Simulation summary

r2SCAN ΔSCF on r2SCAN+rVV10 geometries run on amorphous SiO2 with 4.1 F per nm², N atom (bonded to 2 C, and to Si of the surface) of intact adsorbed 1,2,4-triazole, coverage 0.69 per nm² (remark: its lab check passed, but had no case like this; one small patch, and a learned potential made the glass; the surface is metastable, as it has a lower form) finished: binding energy E_b of the nitrogen 1s level with respect to the vacuum level of the surface without adsorbates (calibrated to one measured line) = 406.47 eV
HSE06 hybrid DFT run on corundum (Al2O3), C–Ca complex (C_Al–Ca_Al), charge -3, spin 1/2, about C1 symmetry, nucleus: Al with 6 O at 1.81 to 2.04 Å, 2.78 Å from the atom with the most spin (remark: the isotropic part lacks core polarization) finished: isotropic hyperfine parameter a for ²⁷Al = 40.1 MHz, ²⁷Al anisotropic hyperfine constant b (A∥ = a + 2b) = 2.91 MHz
HSE06 on r2SCAN geometries run on amorphous In-Zn oxide (In:Zn = 1:3), Zn atom (neighbours O at 1.96, 1.99 and 2.04 Å; nearest metal Zn at 2.79 Å; 5.29 Å from the defect) with the most spin in its sphere at an O vacancy holding one H (charge 0; as H on metal; the missing O was bonded to 4 Zn; nearest metals Zn at 1.9 Å, Zn at 2.1 Å, Zn at 2.1 Å, Zn at 2.7 Å and Zn at 3.3 Å) (remark: not checked against measurements; a learned potential made the glass; the structure isn't a minimum in HSE06; it may ionize in a larger cell; the isotropic part lacks core polarization; this form is never the stable one in HSE06) finished: contact hyperfine coupling to the Zn-67 nucleus = 433 MHz, principal ⁶⁷Zn HFCC (smallest in magnitude) = 422 MHz, intermediate-magnitude principal value of the ⁶⁷Zn hyperfine tensor = 423 MHz, ⁶⁷Zn hyperfine principal value (largest in magnitude) = 454 MHz
LAK on r2SCAN geometries run on beta-Ga2O3 (C2/m) containing 1.6×10²¹ tantalum atoms per cubic centimeter in place of 4.17% of its gallium atoms, neutral dopant in a periodic supercell, site coordinated by 6 O, undoped r2SCAN lattice parameters, C_s site symmetry, without SOC (remark: not checked against measurements) finished: E_F − E_CBM of the pure host at equal electron concentration with a homogeneous compensating background charge = 1.343 eV
RPBE run on diffusion of the pair of substitutional Ru and a vacancy on Al sites in bulk L12 Al3Sc (remark: not checked against measurements) finished: energy barrier for migration = 1.83 eV
vdW-DF2 run on Ru(EtCp)2 adsorbed on bare TiN(111), ending in Ti, coverage 0.68 per nm², reacted: split into RuC14H16 (on Ti) and 2 × H (on Ti), 3 Ru-C and 3 C-H bonds opened and 1 Ru-H bond formed (remark: the same calculation in r2SCAN+rVV10 missed its lab check; other products may be lower) finished: ΔE_ads, reactive, from the gas phase (exothermic < 0) = -5.70 eV
r2SCAN on HSE06 geometries run on 4H-SiC [P63mc], Be–Ti complex (Be_Si–Ti_Si), 4H polytype, charge 0, spin 1, on the hexagonal site of Si and the quasi-cubic site of Si, about Cs symmetry, nucleus: Ti with 4 C at 1.99 to 2.06 Å, part of the defect, 4.33 Å from the atom with the most spin (remark: transition-metal guests' couplings missed their lab check; much of the isotropic part may be the PAW potential's error; the orbital term is left out, and may be large; in a test radical the isotropic part was over 25% off the all-electron value) finished: isotropic HFCC of titanium-47 = -4.73 MHz
r2SCAN+rVV10 run on Ge(100)-(2×1):H,OH with one of each on every dimer and all OH along the same edge of the row, F atom (in F5W; bonded to W) of the adsorbed product of the step O-H* + WF6 → O-WF5* + HF, coverage 0.78 × 10¹⁴ cm⁻² (remark: the product may have lower forms) finished: r(F-W) = 1.87 Å, height along the surface normal, measured from the adsorbate-free slab's topmost heavy atom = 1.9 Å
TASK on r2SCAN+rVV10 geometries run on HfS2 (P-3m1) with Br replacing 5.56% of the S atoms, i.e. 1.7×10²¹ Br atoms per cm³, neutral dopants periodically arranged in the layered bulk, cell fixed to the undoped r2SCAN+rVV10 one, spin-orbit interaction omitted (remark: the same calculation in HSE06 missed its lab check) finished: calculated change in the gap between the host-like VBM and CBM on doping = 0.080 eV
DFT-LDA run on antipolar orthorhombic (Pbca) ZrO2 with Al on 6.25% of the cation sites and Ta on 6.25% of the cation sites, clamped to the polar phase's (001) plane at -2% biaxial strain, in its own lowest orientation, one quasi-random Zr28Al2Ta2O64 cell (remark: not checked against measurements) finished: shortest edge length of the pseudo-cubic unit cell = 4.877 Å, pseudocubic lattice parameter b_pc, with a_pc ≤ b_pc ≤ c_pc = 5.103 Å, long-axis lattice parameter of the pseudocubic cell = 5.178 Å
DD-RSH-CAM run on trigonal Te [P3121], Al interstitial (Al_i) (remark: a lower state may be missing; a charge may not be stable; a further charge may be stable; this method missed its lab check) finished: lowest thermodynamically stable charge state = -1 e
transition-state theory on RPBE with PBEsol's prefactor run on single Cu adatom on Rh(111) covered by one pseudomorphic Co layer (remark: not checked against measurements; the added element's arrangement is assumed; the prefactor is assumed, and may be tenfold off) finished: exchange frequency per pathway with a surface atom at 25 °C = 0.42 s⁻¹, exchange frequency per pathway with a surface atom at 100 °C = 160 s⁻¹, exchange frequency per pathway with a surface atom at 250 °C = 130000 s⁻¹, exchange frequency per pathway with a surface atom at 400 °C = 5.5e+06 s⁻¹
rev-vdW-DF2//r2SCAN+rVV10 run on pristine CoO(100) surface, reaction Co* + 2 H(Me2amd)(g) → Co vacancy holding 2 H + Co(Me2amd)2(g) (Me2amd = N,N'-dimethylacetamidinate) at a top Co atom (originally bonded to 5 O), surface area of 1.42 nm² per cell (remark: r2SCAN+rVV10 missed its lab check on which materials etch; a structure isn't fully relaxed; another spin state is close in energy; its electronic state is in doubt) finished: overall energy of reaction per atom etched = -0.47 eV
ωB97M-V//ωB97X-D3(BJ) run on gas-phase dissociation HNMe2⁺ → NMe2⁺ (rearranged) + H, parent molecule: dimethylamine (remark: not checked against measurements) finished: energy change on dissociation at 0 K = 1.49 eV
HSE06 hybrid DFT run on rutile TiO2 [P42/mnm], Pd on Ti's site, charge -2, spin 1, about D2h symmetry, nucleus: Ti with 6 O at 1.86 to 2.00 Å, 3.57 Å from the atom with the most spin, mean of 4 alike (remark: not checked against measurements) finished: ⁴⁷Ti quadrupolar coupling constant = -29.0 MHz, electric field gradient asymmetry parameter = 0.35
PBEsol on HSE06 geometries run on cubic GaP, Hf on the Ga site (Hf_Ga), charge -1, spin 1, about C3v symmetry, nucleus: Hf with 4 P at 2.48 to 2.49 Å, part of the defect and with the most spin (remark: hardly checked against measurements for such a metal; the orbital term is left out, and may be large; the isotropic part lacks core polarization) finished: ¹⁷⁷Hf Fermi contact hyperfine interaction = 2.89 MHz, axial part (A∥ − A_iso)/2 of the ¹⁷⁷Hf hyperfine tensor = -0.92 MHz
r2SCAN meta-GGA run on Ru [P63/mmc], Rh on Ru's site (remark: not checked against measurements) finished: solution energy of Rh relative to bulk Rh = 0.00 eV
DLPNO-CCSD(T)/CBS//B3LYP-D4 plus ωB97M-V/SMD solvation run on hydrolytic cleavage of the silicon–oxygen bond of the SiO2 model compound Si(OSiH3)(OH)2-OH by H3O⁺ in aqueous acid, plus 3 explicit H2O, etchant conc. 1 M, proceeding associatively (remark: this method missed its lab check; probably too high, as the hydronium must stay beside the bond) finished: activation free energy at 25 °C (largest rise from the reactants or any earlier minimum) = 76.9 kJ mol⁻¹, log10 of the Eyring rate constant per bond (s⁻¹) at 25 °C and 1 M etchant = -0.7
PBE0-D3(BJ)//ωB97X-D3(BJ) run on gas-phase dissociative ionization Sb(tBu)Cl2 + e⁻ → SbCl2⁺ + tBu + 2 e⁻ (remark: not checked against measurements) finished: thermodynamic threshold (T = 0 K) = 10.46 eV
r2SCAN meta-GGA run on ZnTe [F-43m], Na_Zn at the Te core of the 30° Shockley partial dislocation, Burgers vector 1/6⟨112⟩ on the (111) glide plane, line ∥ ⟨110⟩, lowest core energy found, defect spacing 17.3 Å along the line (remark: this method missed its lab check in Si; the core shifts or is rebuilt, so it depends on the defects' spacing; includes the potential of a charged line, which depends on the cell) finished: E_b to the dislocation (E_b > 0 attractive), E_F − E_VBM = 0.44 eV = 1.05 eV, E_b to the dislocation (E_b > 0 attractive), E_F − E_VBM = 1.64 eV = 0.27 eV
rev-vdW-DF2 run on reaction CO* → C* + O* on Si-terminated Mo3Si(110) precovered with 3.0 CO per nm², in-plane cell area 1.35 nm² (remark: this method missed its lab check on clean surfaces' barriers; any barrier to entering the layer is left out) finished: E_TS relative to the gas-phase reactant = 0.19 eV
HSE06 on r2SCAN+rVV10 geometries run on vacuum-separated Hf0.5Zr0.5O2 (001) slab containing 6 cation planes and constructed from the tetragonal structure (space group P42/nmc), indexing cell: 3.6 × 3.6 × 5.2 Å, cation order: alternating Hf/Zr planes, H2O coverage: 4 per 26 Å² cell on each face (remark: not checked against measurements; it may have no barrier to the lower form; some molecules are loosely bound and turn easily; sensitive to the arrangement of H; only metastable; the k-mesh can miss a band edge) finished: IE (higher-E_vac face) = 8.25 eV, IE (lower-E_vac face) = 8.16 eV, electron affinity (E_vac − E_C), higher-E_vac face = 2.32 eV, χ (surface with lower E_vac) = 2.23 eV
DD-RSH-CAM run on ordered Ga0.75Al0.25P [P-43m], Rh on the Ga site (Rh_Ga), chemically ordered alloy (remark: less sure for a partly filled d or f shell; a charge may not be stable; a lower state may be missing) finished: E(2+/+) - E_VBM = 0.10 eV, E_CBM - E(2+/+) = 2.28 eV
GGA-PBEsol run on 8-formula-unit KTaO3 perovskite supercell with 4 Na substituted for K, one quasi-random cell, stress-free, space group Pmmm (remark: not checked against measurements; functionals give different space groups) finished: calculated energy gap = 2.21 eV